## Ba6Se3Te2S [C2/m]
WC results
harmonic mean of the directional hole effective masses: 0.376 m0

## InAlB2N4 [Pm]
MS1 results
harmonic mean of the directional hole effective masses: 0.678 m0

## Be2Cd3SSe4 [Imm2, #44]
r2SCAN results
harmonic mean of the directional hole effective masses: 0.756 m0

## Ba2Sc2Ag2S4TeSe [Amm2, #38]
PBEsol results
remark: doubtful
harmonic mean of the directional hole effective masses: 0.602 m0

## SrBaNBr [R-3m, #166]
TASK results
harmonic mean of the directional hole effective masses: 3.805 m0

## ScKTe2 [P-3m1]
LDA results
harmonic mean of the directional hole effective masses: 0.240 m0

## Al5As3P2 [R3m, #160]
PBEsol results
harmonic mean of the directional hole effective masses: 0.289 m0

## NaKS [P4/nmm, #129]
mBEEF results
remark: doubtful
harmonic mean of the directional hole effective masses: 1.932 m0

## Ag2SiSe3 [P21/c, #14]
PBEsol results
harmonic mean of the directional hole effective masses: 0.915 m0
Hill shear modulus: 14.37 GPa
E_Hill: 38.25 GPa
ν_H: 0.331
longitudinal acoustic velocity (polycrystalline average): 3.152 km s⁻¹

## Ag4Sn2Se3STe2 [P1, #1]
r2SCAN results
harmonic mean of the directional hole effective masses: 0.170 m0
ω_max(Γ) of the simulation cell: 336.0 cm^-1
mixing enthalpy with respect to Cmc21 Ag2SnSe2Te and Cmc21 Ag2SnS2Te: -0.166 meV per atom

## BeZn2SeTeS [Cm, #8]
optB88-vdW results
harmonic mean of the directional hole effective masses: 0.316 m0

## Zr3Pd4Bi2As2 [I-42m, #121]
r2SCAN results
harmonic mean of the directional hole effective masses: 0.828 m0
ω_max(Γ) of the simulation cell: 226.7 cm^-1
mixing enthalpy with respect to I-42m Zr3Pd4As4 and I-42m Zr3Pd4Bi4: 41.20 meV per atom

## Li2AlGaS3Se [P1, #1]
PBEsol results
harmonic mean of the directional hole effective masses: 0.637 m0
Hill shear modulus: 20.29 GPa
E_Hill: 52.92 GPa
ω_max(Γ) of the simulation cell: 429.5 cm^-1
mixing enthalpy with respect to C2 Li2Ga2S3Se and C2 Li2Al2S3Se: 0.840 meV per atom
ν_H: 0.304

## RbZnAs [P-6m2, #187]
PBEsol results
remark: doubtful: the gap is so narrow that the bands may be inverted
harmonic mean of the directional hole effective masses: 0.152 m0

## Al3PO7 [R3m, #160]
AM05 results
harmonic mean of the directional hole effective masses: 2.810 m0

## Be2TeSe [Cmmm, #65]
LDA results
harmonic mean of the directional hole effective masses: 0.447 m0
Hill shear modulus: 30.78 GPa
E_Hill: 79.88 GPa
ω_max(Γ) of the simulation cell: 555.5 cm^-1
ν_H: 0.298
longitudinal acoustic velocity (polycrystalline average): 4.774 km s⁻¹